Computed values

GaN (P63mc) with In on 6.25% of the Ga sites (2.7×10²¹ cm⁻³), periodic array of neutral dopants, at the undoped r2SCAN lattice, no spin-orbit coupling / DFT-r2SCAN (remark: not checked against measurements) / VBM shift upon doping, with host-core alignment: 0.071 eV / spectral weight PKm(k) of the valence band edge state: 90 % / proportion of the VBM wavefunction residing on In: 4.5 % / shift of the conduction band minimum on doping, referenced to the host atomic cores: -0.067 eV / spectral weight retained by the conduction band edge: 99 % / projection of the CBM state onto In: 5.1 %
SnO2 glass, reaction Sn-O + NH3 → Sn-NH2 + H-O of one molecule with one Sn-O bond, at one 2.01 Å bond picked for a low transition state, with the attacked Sn bonded to 6 O, and the leaving O to 3 Sn at angles of 132° and 138° to the bond / r2SCAN+rVV10 (remark: barely checked against measurements; a learned potential made the glass; other bonds change too; probably about 0.2 eV too low, to judge by coupled cluster on molecules; the search is unsure in glasses with a metal; the attacked bond doesn't fully break) / energy of the activated complex relative to the free gas and the bare glass: 0.03 eV
a-SiO2 terminated by OSi(CH3)3 (2.1 nm⁻²) and OH (2.1 nm⁻²), Hf atom (bonded to 4 Br, and to 2 O of the surface) of intact adsorbed HfBr4, coverage 0.69 per nm² / r2SCAN ΔSCF on r2SCAN+rVV10 geometries (remark: its lab check passed, but had no case like this; one small patch, and a learned potential made the glass; the surface is metastable, as it has a lower form; its calibration, in a metal, may not carry over; less sure for a transition metal in a compound) / Hf 4f7/2 core ionization energy (relative to the vacuum level of the surface with no adsorbate, calibrated using one experimental peak): 21.99 eV
gallium zinc oxide (amorphous, 1 Ga per 2 Zn), O atom (neighbours Ga at 1.88 Å (which has 4 O), Zn at 1.98 Å (4 O), Zn at 2.00 Å (4 O), Zn at 2.04 Å (4 O)), defect-free, quenched sample 6 / LAK ΔSCF on r2SCAN geometries (remark: not checked against measurements; a learned potential made the glass) / EB(O 1s) − ⟨EB(O 1s, defect-free film)⟩: 0.85 eV